Simulation summary

formula & space group & method & magnetic moment [μB/atom] \\
\hline
LaIrSi & I41md & r2SCAN & 0.00 \\